Calculated properties

| compound | space group | case | functional | remark | result |
|---|---|---|---|---|---|
| BeWCl5 | C2/m | - | r²SCAN+U+rVV10 | - | formation energy -1.3 eV/atom |
| Y3Zr2Si3 | P6_3/mcm, no. 193 | - | PBE | - | bulk modulus 90 GPa |
| Sr2H3Br | P-3m1 | - | r²SCAN+rVV10 | - | magnetic moment 0.0 μB/atom |
| NaZnP | P6_3/mmc, no. 194 | - | HSEsol | - | magnetic moment 0.0 μB/atom |
| MnCrOCl5 | P1, no. 1 | - | r²SCAN+rVV10 | - | magnetic moment 0.0 μB/atom |
| PrMg6Pt3 | Amm2, no. 38 | - | r2SCAN | 4f levels left out | theoretical band gap 0.0 eV |
| YFe3Co2 | P6/mmm | - | PBE | - | magnetic moment 1.7 μB/atom |
| LiZnGe | P-6m2, no. 187 | - | PBE | - | density 4.83 g/cm³; energy above competing phases -10 meV/atom; cohesive energy 2.40 eV/atom; states at Fermi level 0.17 per eV per atom |
| Li5SiN3 | C2221 | - | r2SCAN | - | magnetic moment 0.0 μB/atom |
| AgHgVO4 | C2/c, no. 15 | - | r2SCAN | - | theoretical band gap 1.7 eV |
| Li2VO3 | P-1, no. 2 | - | r²SCAN+U | - | volume 9 Å³/atom |
| Ca4Ag4Al | I4/mmm, no. 139 | - | PBEsol | - | magnetic moment 0.0 μB/atom |
| CsPb2ScO6 | C2/m | - | r²SCAN+rVV10 | - | magnetic moment 0.0 μB/atom |
| Li2Pb2O5 | P21/m | - | PBE | - | formation energy -1.2 eV/atom |
| LiTl2IrF6 | P-3m1, no. 164 | - | r2SCAN | - | magnetic moment 0.0 μB/atom |
| tungsten trichloride | R-3, no. 148 | - | r²SCAN+rVV10 | - | density 5.56 g/cm³; energy above competing phases 72 meV/atom; cohesive energy 4.06 eV/atom |
| Rb2CeBr6 | C2/c, no. 15 | non-spin-polarized | r²SCAN+rVV10 | - | formation energy -1.9 eV/atom |
| H2·H2O | P4_12_12, no. 92 | - | r2SCAN | - | magnetic moment 0.0 μB/atom |
| Na6Mn5Se8 | C2, no. 5 | - | r2SCAN | - | theoretical least direct gap 2.17 eV |
| Zr5ZnGa2 | I4/mcm, no. 140 | - | r2SCAN | - | magnetic moment 0.3 μB/atom |
| Se4SCl2 | P1, no. 1 | - | r²SCAN+rVV10 | - | density 3.66 g/cm³; energy above competing phases 53 meV/atom; cohesive energy 2.50 eV/atom |
| thallium cobalt trichloride | P6_3/mmc, no. 194 | double counting: following, kelvin: 600 | PBEsol+DMFT at 600 K, paramagnetic | - | gap of the paramagnet by DMFT 3.2 eV; paramagnet's largest lasting local moment along one axis by DMFT 2.9 μB; largest instantaneous local moment along one axis by DMFT 2.88 μB |
| Na3MnCrS5 | C2/m | - | PBE | - | formation energy -0.9 eV/atom |
| Rb2IrF6 | P-3m1, no. 164 | - | PBE | - | density 4.97 g/cm³; energy above competing phases -84 meV/atom; cohesive energy 3.95 eV/atom; states at Fermi level 1.29 per eV per atom |